Calculated properties

HgTe (F-43m), (110) surface, 11.5 Å film by DFT-PBEsol → EA 4.5 eV; vs experimental value: HgTe (F-43m): electron affinity = 5.5 eV
V2O5 (Pnma, #62), Va_O^{×} (site 1 of 4), 28-atom host supercell by DFT-r2SCAN → net spin magnetisation per cell 2 Bohr magnetons, maximum atom-resolved spin moment 0.811 Bohr magnetons
TaW (Cmmm), (100) surface, 9.7 Å film by DFT-PBE → average nearest-neighbor distance ⟨d_NN⟩ 2.720 Å, distance between the top and bottom atomic planes of the slab 7.977 Å, shortest interatomic distance 2.658 Å
zinc-blende SiC by Tersoff (force field) → Debye temperature from elastic constants 1130 K; vs experimental value: Debye temperature = 1200 K (3C, 300 K)
rutile SnO2(001) slab, 4.8 Å slab by HSE06@PBE → ionisation energy 7.6 eV; vs experimental value: SnO2 (P42/mnm): ionisation energy = 8.6 eV
Cd6SeSTe4 (P3, #143) by DFT-r2SCAN → electron effective mass m* 0.10 m_0
SnRb2F6(10-10) slab (P-3m1, #164), 16.1 Å slab by DFT (LDA) → ionisation energy 7.5 eV
TaSe2, Y substituting for Ta in a sheet, 25% Y by DFT-PBE (remark: doubtful: the average over energy may be far from the value at the Fermi level itself, and can even change the other way) → D(E) averaged from about 0.4 eV below to about 0.4 eV above E_F 0.455 states/eV per atom
ordered Al0.5In0.5GaS3 (R3, #146) by DFT-PBEsol → harmonic mean of the directional hole effective masses 0.606 m_0, Hill shear modulus 34.66 GPa, Young's modulus E in the Hill approximation 92.66 GPa, maximum phonon frequency at Γ (simulation cell) 377.0 cm⁻¹, mixing enthalpy with respect to R3c InGaS3 and R3c AlGaS3 1.581 meV/atom, Poisson's ratio (Hill) 0.337
ordered Mg0.5Zn0.5O (P3m1, #156), Vac_Zn^{×} (site 1 of 3), 48-atom host supercell by DFT-r2SCAN → net spin magnetisation per cell 1.981 Bohr magnetons, maximum atom-resolved spin moment 0.192 Bohr magnetons
ordered MnSe0.5Te0.5 (R3m, #160) by PET-OMat-S (machine-learned potential) (remark: not the ground state; without LO-TO splitting) → highest-frequency Γ mode without LO–TO splitting 204 cm⁻¹
Bi3AlGa2(100) slab (I-4m2, #119), 9.0 Å slab by DFT-PBEsol → ionisation energy 4.2 eV
AgPtMg2 (P4/mmm, #123) by DFT-PBEsol → C13 90.31 GPa, C33 96.12 GPa, C44 68.37 GPa, Poisson's ratio (Hill) 0.375
ordered Ga0.75Al0.25As (P3m1, #156) by r2SCAN0 → computed largest energy gap near the Fermi level 2.379 eV, computed HOMO-LUMO gap 2.379 eV; vs experimental value: Ga0.75Al0.25As (alloy, F-43m): band gap = 1.81 eV (film, 300 K, direct, reflectivity)
FeS(001) slab (Pnma, #62), 11.1 Å slab by DFT-PBE (remark: doubtful) → work function 5.2 eV
GeSc2SeTe3 (Imm2), (100) surface, 11.6 Å film by SevenNet-l3i5 (machine-learned potential) → E_surf 0.1 J/m²
beta-Si3N4(0001) slab (P6_3/m, #176), 5.8 Å slab by DFT-PBEsol → ionisation energy 6.2 eV
ordered Hf0.5Ti0.5N(110) slab (P4/mmm, #123), 4.4 Å slab by DFT-PBE (remark: doubtful: it includes the strain energy of another functional's geometry) → E_surf 1.4 J/m²
In2YNa3S6 (C2/m, #12) by DFT-r2SCAN (remark: doubtful) → harmonic mean of the directional hole effective masses 1.459 m_0
ordered Cs0.5Rb0.5KSe3 (Cm, #8) by DFT-PBEsol → electron effective mass m* 0.51 m_0
HfZrP2ICl, sheet by DFT-PBE → ionisation energy 5.6 eV
Sn6CuAu5 (P-3m1, #164) by r2SCAN+rVV10 (remark: doubtful) → D(E) averaged from about 0.4 eV below to about 0.4 eV above E_F 0.300 states/eV per atom
Ga2Zn2Na(100) slab (I4/mmm, #139), 4.0 Å slab by DFT (LDA) → E_surf 0.7 J/m²
TiN(11-20) slab (P-6m2, #187), 8.6 Å slab by PET-OMat-S (machine-learned potential) → E_surf 2.1 J/m²